DFT (r2SCAN) gives an O atom (bonded to 4 In; 3.98 Å from the defect) at interstitial H (charge -1; as a hydroxyl; nearest metals Zn at 2.4 Å, In at 2.6 Å, In at 2.7 Å, Zn at 2.8 Å and In at 2.9 Å) in amorphous In-Zn mixed oxide with a molar In-to-Zn ratio of 2:1 (remark: not checked against measurements; a learned potential made the glass; it may ionize in a larger cell; metals trap two of the electrons, and in HSE06 such forms are almost never as stable as charge +1; includes a lasting rearrangement of the glass; without the cell's charged background, about 0.2 eV higher per unit of positive charge; with the core hole its sign may differ) an O 1s XPS binding energy shift (initial-state approximation) referenced to the mean of all O sites in the defect-free film of 0.45 eV and a change in the atom's initial-state O 1s binding energy on introducing the defect of 0.14 eV.